Simulation summary

According to MACE-MPA-0 (machine-learned potential), monoclinic Mo₂TaTi in P2/m has a volume of 16.4 Å^3/atom.
According to DFT (PBEsol), rhombohedral COTi₂ in R3̄m has a room-temperature resistivity of 13.4 micro-ohm cm.
According to DFT (PBEsol), cubic LaLi₃ in Pm3̄m has a calculated energy gap of 0.00 eV.
According to DFT (PBEsol), rock-salt CHf in Fm3̄m ((001) biaxial strain, ε = +1%) has a volume of 12.4 Å^3/atom.